formula & method & remark & valence offset (film less substrate) [eV] & conduction offset (film less substrate) [eV] \\
\hline
NaI(100)/SrAu2O4(112) & r2SCAN+rVV10 with HSE06 band edges & - & -0.0254 & 1.31 \\
NaBr(100)/Nd2S3(101) & r2SCAN+rVV10 with HSE06 band edges & 4f levels left out & -2.14 & 1.77 \\
Pca21 Bi2MoO6(120) on 4H SiC(11-20) & r2SCAN+rVV10 with HSE06 band edges & - & -1.39 & -1.49 \\
Ba3SiO5(001)/hexagonal CdSe(11-20) & r2SCAN+rVV10 with HSE06 band edges & - & 0.608 & 4.09 \\
P63mc ZnO(11-20) on P-3m1 Ba5Nb4O15(0001) & r2SCAN+rVV10 with HSE06 band edges & - & 0.973 & -0.606 \\
AgCl(100)/BaZnF4(010) & r2SCAN+rVV10 with HSE06 band edges & - & 3.17 & -1.64 \\
MgCl2(0001)/hexagonal CdSe(10-10) & r2SCAN+rVV10 with HSE06 band edges & - & -2.85 & 2.69 \\
P-4m2 Si3Ge(110) [diamond structure (100)] on Pnma SrSnO3(010) & r2SCAN+rVV10 with HSE06 band edges & - & 2.84 & 0.0945 \\
MgS(100)/MgTe2(100) & r2SCAN+rVV10 with HSE06 band edges & - & -0.484 & 1.61 \\
MnS(100)/GeAsSe(001) & r2SCAN+rVV10 with HSE06 band edges & - & 1.08 & 1.62 \\
MgAl2O4(100)/ZnCr2O4(100) & r2SCAN+rVV10 with HSE06 band edges & - & -1.68 & 1.33 \\
P4/nmm LaOCl(001) on P42/mbc PdSe(001) & r2SCAN+rVV10 with HSE06 band edges & - & -2.71 & 1.98 \\
rhombohedral Al2O3(0001)/SrMg2Sb2(0001) & r2SCAN+rVV10 with HSE06 band edges & - & -4.39 & 2.51 \\
R-3m RbLuO2(10-14) on R-3m RbTbS2(10-14) & r2SCAN+rVV10 with HSE06 band edges & 4f levels left out & -0.485 & 1.56 \\
BaF2(110)/SrN2O6(110) & r2SCAN+rVV10 with HSE06 band edges & - & -0.514 & 2.54 \\
ferroelectric orthorhombic ZrO2(100)/BiGaO3(100) & r2SCAN+rVV10 with HSE06 band edges & - & -0.844 & 1.72 \\
AlPO4(10-10)/MnTiO3(01-12), lattice match 2 & r2SCAN+rVV10 with HSE06 band edges & - & -4.12 & 0.367 \\
ZnSnP2(110)/BAsO4(100) & r2SCAN+rVV10 with HSE06 band edges & - & 4.96 & -0.0678 \\
Fm-3m CaSe(100) on Pnma SrSnO3(010) & r2SCAN+rVV10 with HSE06 band edges & - & 2.78 & 2.06 \\
Rb2PtCl6(111)/Cs2PtCl6(111) & r2SCAN+rVV10 with HSE06 band edges & - & 0.0764 & -0.0630 \\
MgF2(100)/hexagonal MoTe2(0001) & r2SCAN+rVV10 with HSE06 band edges & - & -5.94 & 2.48 \\
Fm-3m CaF2(110) on F-43m AlAs(110) & r2SCAN+rVV10 with HSE06 band edges & - & -5.66 & 1.85 \\
ScNbO4(010)/BaS3(001) & r2SCAN+rVV10 with HSE06 band edges & - & -2.20 & 0.486 \\
RbHoSe2(0001)/RbLuSe2(0001), lattice match 2 & r2SCAN+rVV10 with HSE06 band edges & 4f levels left out & -0.0739 & -0.165 \\
SrF2(111)/As2Te3(001) & r2SCAN+rVV10 with HSE06 band edges & - & -4.67 & 3.73 \\
Fm-3m SrF2(111) on Pnma SrGd2O4(100), fit 3 & r2SCAN+rVV10 with HSE06 band edges & 4f levels left out & -4.14 & -0.157 \\
Cu2O(111)/YVO4(110) & r2SCAN+rVV10 with HSE06 band edges & - & 3.08 & 0.577 \\
CaTe(100)/Y6WO12(11-20) & r2SCAN+rVV10 with HSE06 band edges & - & 2.57 & 0.175 \\
NaBr(110)/ZnAl2Te4(100), lattice match 3 & r2SCAN+rVV10 with HSE06 band edges & - & -0.663 & 2.48 \\
WSe2(0001)/TeO2(101) & r2SCAN+rVV10 with HSE06 band edges & - & 1.88 & -0.826 \\
YScO3(100)/Y2MoO6(010) & r2SCAN+rVV10 with HSE06 band edges & - & 0.117 & 3.09 \\
monoclinic Al2O3(100)/La2Si2O7(001) & r2SCAN+rVV10 with HSE06 band edges & - & 0.330 & 0.0194 \\